LDA (VWN) run on hexagonal palladium monotelluride, Bi-on-Pd substitution, 12.5% Bi finished: density of states within about 0.4 eV of the Fermi level = 0.556 states/eV per atom
r²SCAN+D3(BJ)-ATM run on L12 NbRu3 [Pm-3m] finished: density of states within about 0.4 eV of the Fermi level = 1.049 states/eV per atom
GGA-PBEsol run on tetragonal BaIrNiAs2(100) [I-4m2], 6.0 Å film finished: work function = 3.46 eV
DFT-LDA run on trigonal CdGa2SiO6 [P-3m1], neutral Cd monovacancy, 40-atom cell (remark: doubtful: the moment doesn't fit the electron count, so bands are partly filled on this k-mesh) finished: net spin moment of the cell = 0.626 μB, largest spin moment on one atom = 0.066 μB
BLYP run on monoclinic Cd4Zn2Se5Te [Cm], neutral Zn monovacancy (next to 3 Se and 1 Te), 36-atom cell, from the pure elements (remark: doubtful: it includes the strain energy of another functional's geometry) finished: defect formation energy = 2.72 eV
HSE run on tetragonal Y2BiO2 [I4/mmm], In-on-Bi substitution, 11.1% In (remark: doubtful) finished: density of states within about 0.4 eV of the Fermi level = 0.123 states/eV per atom
vdW-DF3-opt2 run on CsGaH4 [Pnma] finished: calculated band gap = 4.73 eV
r²SCAN run on tetragonal CaSc4Pd5(110) [P4/mmm], 4.7 Å film finished: mean distance to the nearest neighbour = 2.656 Å, distance between the film's outermost nuclei = 2.732 Å, shortest distance between two atoms = 2.570 Å